Calculated properties

Task: estimate the r²SCAN-D4//ωB97X-D3(BJ) result for the gas-phase dissociative ionization e⁻ + AlCl2(OSiH3) → AlCl(OSiH3)⁺ + Cl + 2 e⁻ (remark: not checked against measurements).
Answer: thermochemical threshold at 0 K 12.53 eV

Q: What does B2GP-PLYP-D3(BJ)//ωB97X-D3(BJ) give for the process CF3OCH3(g) + e⁻ → CH3OCF2(g) + F⁺(g) + 2e⁻ (parent molecule: methyl trifluoromethyl ether) (remark: this method's mean absolute error is over its lab check's limit)?
A: The thermochemical threshold at 0 K is 22.71 eV.

Task: estimate the CCSD(T)//ωB97X-D3(BJ) result for the gas-phase dissociative electron attachment e⁻ + LaCl2(NMe2) → LaCl(NMe2)⁻ + Cl (remark: not checked against measurements).
Answer: thermochemical threshold at 0 K 4.26 eV

Q: What does PBE0-D3(BJ)//ωB97X-D3(BJ) give for the gas-phase dissociative electron attachment e⁻ + MoO2(NMe2) → MoO(NMe2) + O⁻ (remark: not checked against measurements)?
A: The thermochemical threshold at 0 K is 5.07 eV.

Q: What does PBE0-D3(BJ)//ωB97X-D3(BJ) give for the gas-phase dissociative ionization e⁻ + BH2 → BH + H⁺ + 2 e⁻ (remark: not checked against measurements)?
A: The thermochemical threshold at 0 K is 17.36 eV.

Q: What does B2GP-PLYP-D3(BJ)//ωB97X-D3(BJ) give for dissociative electron ionisation of an isolated TiHCl molecule into TiH⁺, atomic chlorine and 2 outgoing electrons (remark: not checked against measurements)?
A: The thermochemical threshold at 0 K is 11.45 eV.

Q: What does B2GP-PLYP-D3(BJ)//ωB97X-D3(BJ) give for dissociative electron capture by gaseous CFI2 to give CI2⁻ and atomic fluorine (remark: not checked against measurements)?
A: The thermochemical threshold at 0 K is 2.08 eV.

Q: What does r²SCAN-D4//ωB97X-D3(BJ) give for the gas-phase dissociative ionization e⁻ + Ga(SMe)3 → Ga(SMe)2⁺ + SMe + 2 e⁻ (remark: not checked against measurements)?
A: The thermochemical threshold at 0 K is 10.01 eV.